Calculated properties

a 5-layer stack of BN in Ab Ca Ac Ba Ab stacking (stacking notation starts at the bottom, capitals mark anions) was studied in LDA (remark: not checked against measurements), where its lattice constant (fixed at the monolayer value) equals 2.489 Å, its dipole potential step (upper vacuum relative to lower vacuum) equals -301.7 mV and its vertical 2D polarization (up is positive) equals -2.671 pC/m.
C14 Laves phase Na2Ba (relaxed using the r2SCAN functional) was studied in PBEsol + Boltzmann transport with a constant relaxation time (remark: the same calculation in r2SCAN missed its lab check on Hall coefficients for a constant mean free path; a lower, magnetic state may exist), where its initial slope dρ_H/dB of the ordinary Hall resistivity for B ∥ a at 295 K (negative if electron-like) equals -9.23 ×10⁻¹⁰ m³/C, its initial slope dρ_H/dB of the ordinary Hall resistivity at 295 K for B ∥ c (negative if electron-like) equals -3.33 ×10⁻¹⁰ m³/C and its ordinary Hall coefficient R_0 in the weak-field limit at 295 K, averaged over directions (negative for electron-like carriers) equals -7.26 ×10⁻¹⁰ m³/C.
Within transition-state theory on r2SCAN+rVV10, the reaction [C2H3O2]* + Ru(tmm)(CO)3 → [C2H3O2]Ru(tmm)(CO)2* + CO (Ru(tmm)(CO)3 = tricarbonyl(trimethylenemethane)ruthenium) at a full inhibitor layer of acetic acid (bound by AcOH → C2H3O2* + ½ H2; 5.6 per nm²), less one molecule per cell, on bare TiN(100) (1.78 nm² cell, gas at 10 Pa) (remark: not checked against measurements; an upper limit; from a constrained structure, not a true saddle; other bonds change too; the true top may be higher; with estimated vibrations) is found to have an Arrhenius E_a of the reaction from the adsorbed state at 250 °C of 1.96 eV, a log10(A / s⁻¹) for the reaction from the adsorbed state at 250 °C of 13.1, a log10 of the rate constant from the adsorbed state in s⁻¹ at 250 °C of -5.8 and a decadic logarithm of the reaction probability per incident molecule at 250 °C of -13.1.
Within rev-vdW-DF2, a NO adsorbate layer on the Al-terminated (110) surface of γ-TiAl (lateral cell area: 1.37 nm²) (remark: at best metastable in rev-vdW-DF2; the program warned about an electronic state) is found to have a WF at 11.7 per nm² of 5.81 eV.
gaseous GeHFCl2 (name: dichlorofluorogermane) was studied in CCSD(T)//ωB97X-D3(BJ) (remark: not checked against measurements), where its AIE equals 11.53 eV, its EA (adiabatic) equals 1.14 eV and its negative-ion vertical detachment energy equals 3.18 eV.
Within rev-vdW-DF2, solid In(C10H18NO2)2Cl (C10H18NO2 has SMILES CCOCCCN=C(C)C=C(C)[O-]) (molecular crystal, space group P21/c, 4 formula units per primitive cell, hypothetical packing copied from the Ga analogue) is found to have a mass density of 1.470 g cm⁻³ and a lattice repeat distance along the unique axis of 14.159 Å.
m-ZrO2 (P21/c) with Si on 6.25% of cation sites, dopants filling adjacent cation planes in turn normal to the polar-phase b axis (Zr30Si2O64 periodic cell, no epitaxial constraint, relaxed lattice) was studied in LDA (remark: not checked against measurements; the monoclinic phase is strongly distorted), where its energy relative to the polar orthorhombic Pca2_1 phase equals -44.9 meV per formula unit.
Within HSE06, Ti at Hf's lattice site in an m-HfO2(010) stack between TiN(001) electrodes (site in the monoclinic-phase HfO2 film with 7 O bonds, 3.3 Å from the electrode's outermost plane at interface 1, 9.4×10¹³ cm⁻²) (remark: one site in one model; includes another atom's leaving its site; includes a wider rearrangement of the stack; its own relaxation would lower it; a hybrid's energy for a metal is a doubtful reference; not checked against measurements) is found to have a formation energy at the electrode's Fermi level (against hcp Ti and hcp Hf) of 1.02 eV.
Within B2GP-PLYP-D3(BJ)//ωB97X-D3(BJ), the dissociative (e,2e) reaction of gas-phase SiH3OO leading to atomic O and rearranged SiH3O⁺ (parent molecule: silylperoxyl radical) (remark: not checked against measurements) is found to have a thermodynamic threshold energy at 0 K of 8.63 eV.
CH3NC(CH3)NCH/RhAl(110) with mixed Al/Rh termination was studied in r2SCAN+rVV10//rev-vdW-DF2 (remark: the same calculation in rev-vdW-DF2 missed its lab check), where its formation energy E_f with respect to gaseous CH4, NH3 and H2 equals 4.73 eV.
Within LDA, a (110) superlattice of rutile TiO2 and HfO2 (1 and 1 cation planes in turn, stress-free, space group Pm, the ideal rutile cell's axes a ≤ b) (remark: not checked against measurements) is found to have an a of 4.699 Å, a unit cell parameter b of 4.699 Å, a c-axis length of 3.081 Å, a volume per f.u. of 34.01 Å^3 and a max. cell-angle deviation from 90° of 1.3 degrees.
a short-circuited metal-ferroelectric-metal capacitor of P4mm PbTiO3(001) with SrO-terminated SrRuO3(001) as the metal (17 cation planes thick, ending in TiO2, cubic perovskite SrRuO3 strained to fit the film, abrupt single-domain model, with Hf in place of all the outermost cations at its top interface, polarized away from the top interface) was studied in PBEsol on r2SCAN+rVV10 geometries (remark: not checked against measurements; sensitive to spin; carriers spilled into the film in r2SCAN+rVV10, so barriers and fields reflect a pinned band edge, not the interface), where its internal electric field along the film normal (positive along the polarization) equals -3.4 MV/cm.
Within PBEsol, anatase TiO2 with 1 Be for Ti and 2 interstitial H in 8 formula units (lowest arrangement found, stress-free, space group P1, the ideal anatase cell's axes a ≤ b, single domain at 0 K and fixed strain) (remark: the same calculation in r2SCAN+rVV10 missed its lab check) is found to have a directionally averaged static relative permittivity ε_r of 37.1, an a-axis static dielectric constant of 37.0, a static permittivity ε_b of 50.0 and a c-axis static κ of 24.3.
Within optB88-vdW//r2SCAN+rVV10, the reaction SiHCl3 → SiHCl2* + Cl* (opening one of the surface's Si-Si bonds) on Si(100)-2×1:Cl, with a single Cl on every dimer atom (slab cell with a surface area of 1.18 nm²) (remark: r2SCAN+rVV10 missed its lab check on barriers; a higher saddle may lie on the way; an unconfirmed saddle) is found to have a transition-state energy relative to the adsorbed state of 3.12 eV and a saddle-point energy relative to the isolated reactants of 2.74 eV.
Within PBE0-D3(BJ)//ωB97X-D3(BJ), the gas-phase dissociation Ti(MeCp)Br3 → TiBr3 + MeCp (remark: not checked against measurements) is found to have a dissociation energy at 0 K of 3.16 eV.
Within HSE06, the O_C–O_C center in C [Fd-3m] (global-minimum configuration found for each charge state) is found to have a (2+/+) thermodynamic transition level above the valence band edge of 1.60 eV, a d(E_T − E_V)/dp, +2/+1 level of 10 meV/GPa and a shift per unit pressure of the (+2/+1) trap depth measured from the conduction band edge, E_C − E_T of -4 meV/GPa.
the reaction Mo(EtCp)* + O* → Mo(cyclo[C(CH2CH2)CHCHCHCH])* + OH* on Mo(110) was studied in RPBE//rev-vdW-DF2 (remark: this method puts whole depositions too far uphill), where its reaction energy with each species adsorbed separately equals 0.98 eV.
MoF6 adsorbed on a full inhibitor layer of butylphosphonic acid (bound by BuPO3H2 + OH* → PC4H10O3* + H2O; 5.4 per nm²), less one molecule per cell, on amorphous Al2O3 with 7.2×10¹⁴ OH/cm² (slab cell with a surface area of 1.11 nm²) was studied in transition-state theory on optB88-vdW//r2SCAN+rVV10 (remark: not checked against measurements; one patch of a glass that a learned potential made; the reference layer relaxed to a lower form; the slab has a lower form; with estimated vibrations), where its Arrhenius E_a for molecular desorption at 400 °C equals 0.74 eV, its common logarithm of k_des in s⁻¹ for the molecularly adsorbed species leaving intact at 250 °C equals 8.1, its common logarithm of k_des in s⁻¹ for the molecularly adsorbed species leaving intact at 400 °C equals 9.8 and its common logarithm of k_des in s⁻¹ for the molecularly adsorbed species leaving intact at 550 °C equals 10.8.
a 5-atom Ru cluster on bare cubic TaN(100), distorted (unreacted with the surface) was studied in PBEsol (remark: the same calculation in r2SCAN+rVV10 missed its lab check; a soft, vacancy-free slab, unlike the real crystal), where its energy of the heaped or upright form less the flat-lying form equals -0.41 eV.
The point defect Ti_Al in AlN (neutral defect, S = 1/2, concentration 1 × 10²⁰ cm⁻³, directionally averaged) was studied in HSE06 (partly with r2SCAN force constants) + T-matrix and Boltzmann transport (remark: the same calculation in r2SCAN missed its lab check; leaves out scattering by the defect's spin or reorientation), where its lattice thermal conductivity at 300 K with a boundary scattering length of 20 nm equals 30.5 W/m-K, its lattice thermal conductivity at 300 K with a boundary scattering length of 100 nm equals 65.6 W/m-K and its lattice thermal conductivity at 300 K with a boundary scattering length of 1000 nm equals 112 W/m-K.
Within HSE06, V2GaC [P6_3/mmc] (relaxed using the r2SCAN functional) is found to have a v_F (Fermi-surface average) of 4.77 ×10⁵ m/s.
Within ωB97M-V//ωB97X-D3(BJ), the gas-phase ion-pair formation e⁻ + W(CO)(NH3) → W(NH3)⁻ (as loosely held pieces) + CO⁺ + e⁻ (remark: not checked against measurements; unsure, as CCSD(T) disagrees) is found to have a thermodynamic threshold energy at 0 K of 15.55 eV.
Within PBEsol, Nb at the coincidence boundary between Mo (110) and TiN (001) (areal solute density 1/0.84 nm⁻², commensurate 12:10 surface cells, θ = 26.2°, ε(TiN) = -1.9%, -4.1%) (remark: the same calculation in r2SCAN missed its lab check; an idealized interface, with no sites tried inside the TiN; the fracture surfaces are metastable) is found to have a solute-induced change in the work of separation per solute atom in the Rice-Wang model, solute on the Mo side after fracture (negative = embrittling) of 0.01 eV.
Within HSE06 on r2SCAN geometries, an In atom (neighbours O at 2.08, 2.12, 2.13 and 2.22 Å; nearest metal Ga at 2.95 Å; 5.17 Å from the defect) at an O vacancy (charge +1; the missing O was bonded to 1 In, 1 Ga and 1 Zn; nearest metals Zn at 2.1 Å, In at 2.4 Å, Ga at 2.4 Å, Ga at 2.6 Å and Zn at 3.2 Å) in amorphous mixed oxide of indium, gallium and zinc in the atomic proportions 3:2:1 (remark: a learned potential made the glass; this form is never the stable one in HSE06) is found to have a s-orbital spin population in the atom's PAW sphere of 0.048 electrons, an on-site p spin magnetisation within the PAW radius of 0.048 electrons and a d-orbital spin population in the atom's PAW sphere of 0.016 electrons.
Within r2SCAN, Rh on Ni's site in amorphous Ni55W45 (mean over sites) (remark: this method missed its lab check; a learned potential made the glass; some hops end in hardly any well; sites were chosen for an easy hop of the host's atom) is found to have an E_a(vacancy hop) − E_a(Ni self-hop), from barrier difference minus vacancy binding of -0.12 eV.
the aqueous oxidation of the Ge-Si bond of Ge(SiH3)3-SiH3 (a cluster model of SiGe) by H2O2 (3 further explicit waters, etchant at 1 mol/L, an alternative to the lowest path found, multistep oxidation) was studied in PBE0-D3(BJ)/SMD//B3LYP-D4 (remark: this method missed its lab check; ωB97M-V's barriers for Ge and SiGe are far above those from measured etch rates), where its effective activation Gibbs energy at 25 °C (maximum rise above the lowest preceding minimum, reactants included) equals 111.4 kJ/mol.
A Si atom (bonded to 3 O at 1.62 to 1.63 Å and 1 Si at 2.33 Å; 0.5 Å into the Si0.75Ge0.25 from the interface) in a stack of SiO2 on strained Si0.75Ge0.25(001) lattice-matched in plane to Si was studied in PBEsol ΔSCF on HSE06 geometries (remark: atoms' shifts narrowly missed their lab check; one small model of the interface; the alloy is an ordered stand-in; the frozen core made Si's shifts 12% too large in test molecules), where its Si 2p BE shift (reference: mean peak position inside the Si0.75Ge0.25) equals 1.97 eV, its silicon 2p binding energy shift excluding final-state effects, measured from the average line inside the Si0.75Ge0.25 equals 0.80 eV and its total minus initial-state Si 2p core-level shift (both relative to the mean line inside the Si0.75Ge0.25) equals 1.17 eV.
The reaction [CHO2]* + Ru(EtCp)2 → EtCp* + [CHO2]Ru(EtCp) (Ru(EtCp)2 = bis(ethylcyclopentadienyl)ruthenium) at a full inhibitor layer of HCOOH (bound by HCOOH + OH* → CHO2* + H2O; 1.4 per nm²) on methylated a-SiO2 representing SiOCH, with surface densities of 2.8 nm⁻² for Si-CH3 and 1.4 nm⁻² for OH (slab cell with a surface area of 1.45 nm²) was studied in ωB97M-V//r2SCAN+rVV10 (remark: not checked against measurements; from a constrained structure, not a true saddle; one patch of a glass that a learned potential made; the slab may have a lower form), where its saddle-point energy relative to the isolated reactants equals 2.89 eV and its transition-state energy relative to the adsorbed state equals 3.66 eV.
an isolated neutral P–Cl atom pair (lowest-lying state found, measured from the free-atom dissociation limit) was studied in scalar-relativistic LDA (remark: not checked against measurements), where its potential energy of interaction with the atoms 0.15 Å apart equals 9208.3 eV, its potential energy of interaction with the atoms 0.2 Å apart equals 5307.9 eV, its potential energy of interaction with the atoms 0.25 Å apart equals 3333.7 eV, its potential energy of interaction with the atoms 0.3 Å apart equals 2260.3 eV, its potential energy of interaction with the atoms 0.35 Å apart equals 1640.7 eV and its potential energy of interaction with the atoms 0.4 Å apart equals 1193.7 eV.
Within r2SCAN with half a core hole, an O atom (neighbours In at 2.15 Å (which has 5 O), In at 2.16 Å (5 O), In at 2.30 Å (6 O), In at 2.33 Å (6 O); 1.95 Å from the defect) at an O vacancy (charge +2; the missing O was bonded to 4 In; nearest metals In at 2.0 Å, In at 2.2 Å, In at 2.3 Å, In at 3.0 Å and Ga at 3.2 Å) in amorphous ternary oxide containing indium and gallium in a mole ratio of 3 to 1 (broadening of 1 eV, energy axis shifted so the ZnO peak matches experiment) (remark: not checked against measurements; a learned potential made the glass) is found to have a cross section at the 1st of 3 maxima in the O K-edge NEXAFS spectrum of 1.37 Mb, a σ_abs at O K-edge peak 2 of 3 of 0.93 Mb and a σ_abs at the 3rd of 3 O K-edge peaks of 0.46 Mb.
SiHI adsorbed on Si/Ti-terminated Ti5Si3(0001) was studied in rev-vdW-DF2 (remark: the program warned about an electronic state), where its total net Bader charge summed over the adsorbate atoms equals -0.92 e, its Δφ on adsorption at 1.44 nm² per adsorbate equals 0.19 eV and its harmonic ν_max of the adsorbate equals 1668 cm⁻¹.
ZnEt2 adsorbed on bare Ge(100), with buckled dimers (p(2×2)) (non-dissociative adsorption, θ = 0.78 nm⁻²) was studied in r2SCAN+rVV10 (remark: at best metastable, as a reacted form is lower in r2SCAN+rVV10), where its closest-contact distance between adsorbate Zn and surface Ge atoms not bonded to each other equals 3.27 Å, its largest change in Zn–C bond distance upon adsorption equals 0.021 Å and its largest change in C–H bond distance upon adsorption equals 0.010 Å.